{"compound": "VMoRu(100)", "space_group": "P4/nmm, No. 129", "system": "6.0 Å thick film", "method": "PBEsol", "surface energy [J/m^2]": 3.15}
{"compound": "Nb2CrMn(110)", "space_group": "Fm-3m, No. 225", "system": "8.6 Å thick film", "method": "r2SCAN", "surface energy [J/m^2]": 2.22}
{"compound": "ordered BeHg0.5Zn0.5Te2(11-20)", "space_group": "P3m1, No. 156", "system": "6.3 Å thick film", "method": "PBEsol", "surface energy [J/m^2]": 0.25}
{"compound": "Zr3NbPd2(101)", "space_group": "P4/mmm, No. 123", "system": "12.7 Å thick film", "method": "HSE06", "remark": "doubtful: it includes the strain energy of another functional's geometry", "surface energy [J/m^2]": 2.03}
{"compound": "PtAg3(11-20)", "space_group": "R-3m, No. 166", "system": "8.4 Å thick film", "method": "r2SCAN+SOC", "remark": "doubtful: it includes the strain energy of another functional's geometry", "surface energy [J/m^2]": 1.32}
{"compound": "MgPbSnSe3(11-20)", "space_group": "P3m1, No. 156", "system": "4.1 Å thick film", "method": "HSE06", "surface energy [J/m^2]": 0.12}
{"compound": "Ba2CaUO6(010)", "space_group": "P2_1/c, No. 14", "system": "9.1 Å thick film", "method": "SevenNet-l3i5 (machine-learned potential)", "surface energy [J/m^2]": 0.95}
{"compound": "KBr3", "space_group": "P-1", "system": "(110) surface, 10.9 Å film", "method": "PBEsol", "surface energy [J/m^2]": 0.09}
{"compound": "BaCo2B2(100)", "space_group": "I4/mmm, No. 139", "system": "12.6 Å thick film", "method": "r2SCAN", "surface energy [J/m^2]": 1.82}
{"compound": "ordered NaCl0.8Br0.2(110)", "space_group": "C2/m, No. 12", "system": "11.4 Å thick film", "method": "HSE06", "surface energy [J/m^2]": 0.37}
{"compound": "Ni3AgSn2Sb(010)", "space_group": "Cm, No. 8", "system": "8.2 Å thick film", "method": "GAM", "remark": "doubtful: it includes the strain energy of another functional's geometry", "surface energy [J/m^2]": 0.74}
{"compound": "Ti3GaO", "space_group": "Cmcm", "system": "(110) surface, 8.9 Å film", "method": "SG4", "remark": "doubtful: it includes the strain energy of another functional's geometry", "surface energy [J/m^2]": 2.30}
{"compound": "Y3PTe2(10-10)", "space_group": "P-3m1, No. 164", "system": "10.7 Å thick film", "method": "SCAN+rVV10", "remark": "doubtful: it includes the strain energy of another functional's geometry", "surface energy [J/m^2]": 1.21}
{"compound": "TaIr5(010)", "space_group": "Cmmm, No. 65", "system": "17.4 Å thick film", "method": "r2SCAN", "surface energy [J/m^2]": 2.86}
{"compound": "CaRu2GeAs(100)", "space_group": "I4mm, No. 107", "system": "6.3 Å thick film", "method": "r2SCAN+rVV10", "remark": "doubtful: it includes the strain energy of another functional's geometry", "surface energy [J/m^2]": 1.93}
{"compound": "V2Ni3", "space_group": "Cmcm", "system": "(001) surface, 4.1 Å film", "method": "r2SCAN", "remark": "doubtful: it includes the strain energy of another functional's geometry", "surface energy [J/m^2]": 2.40}
{"compound": "YPtPdIn(110)", "space_group": "F-43m, No. 216", "system": "7.1 Å thick film", "method": "PET-MAD-S 1.6 (machine-learned potential)", "surface energy [J/m^2]": 1.04}
{"compound": "ordered BaZnSi0.5Sn0.5(11-20)", "space_group": "P-6m2, No. 187", "system": "9.0 Å thick film", "method": "HISS", "remark": "doubtful: it includes the strain energy of another functional's geometry", "surface energy [J/m^2]": 0.70}
{"compound": "AgCoF4(010)", "space_group": "Cmmm, No. 65", "system": "7.2 Å thick film", "method": "MACE-MPA-0 (machine-learned potential)", "remark": "not the ground state", "surface energy [J/m^2]": 0.06}
{"compound": "Rb2SrSn2Se4(010)", "space_group": "C2/m, No. 12", "system": "8.4 Å thick film", "method": "rev-vdW-DF2", "remark": "doubtful: it includes the strain energy of another functional's geometry", "surface energy [J/m^2]": 0.41}
{"compound": "HfFeGe(001)", "space_group": "I4/mmm, No. 139", "system": "6.6 Å thick film", "method": "optB86b-vdW", "remark": "doubtful: it includes the strain energy of another functional's geometry", "surface energy [J/m^2]": 1.90}
{"compound": "Pb4GeTe5", "space_group": "I4", "system": "(100) surface, 15.0 Å film", "method": "r2SCAN+rVV10", "surface energy [J/m^2]": 0.37}
{"compound": "IrPdCuGa(110)", "space_group": "F-43m, No. 216", "system": "4.2 Å thick film", "method": "optB88-vdW", "remark": "doubtful: it includes the strain energy of another functional's geometry", "surface energy [J/m^2]": 1.63}
{"compound": "RhPtNi2", "space_group": "I-4m2", "system": "(100) surface, 7.3 Å film", "method": "MACE-MPA-0 (machine-learned potential)", "surface energy [J/m^2]": 2.09}